First-principles data

| Crystal | Symmetry | Functional | Remark | Enthalpy of formation [eV per atom] |
|---|---|---|---|---|
| La2Au3Sb | Pmm2, no. 25 | vdW-DF-C09 | doubtful: it includes the strain energy of another functional's geometry | -0.77 |
| BaNiGa | P63/mmc, no. 194 | N12 | - | -0.17 |
| Cu8Al | I4/mmm, no. 139 | r²SCAN | - | -0.09 |
| Cd3HgSTe3 | Pm, no. 6 | rSCAN | - | -0.48 |
| BaCaBeN2 | Cmcm, no. 63 | GGA-PBEsol | - | -0.82 |
| TiNb2N3 | P63mc, no. 186 | TM | doubtful: it includes the strain energy of another functional's geometry | -0.97 |
| Li2ZnSiS4 | I-42m, no. 121 | r2SCAN+SOC | - | -1.17 |
| RuIrGeSi | P4mm, no. 99 | PET-OMat-S (machine-learned potential) | - | -0.30 |
| ordered WTe1.25Se0.75 | Cm, no. 8 | r2SCAN+rVV10+SOC | doubtful: it includes the strain energy of another functional's geometry | -0.24 |
| Ga3P2Sb | Cm, no. 8 | AM05 | doubtful: it includes the strain energy of another functional's geometry | -0.25 |
| PbSnO3 (lead metastannate) | Pnma, no. 62 | LDA | doubtful: it includes the strain energy of another functional's geometry | -1.69 |
| Mg2Hg2Zn3Te7 | R3m, no. 160 | r²SCAN | - | -0.58 |